DFT-r2SCAN run on Bi₂GeO₅ in Cmc2₁, (001)-plane biaxial strain: +1% finished: static dielectric constant κ = 35.1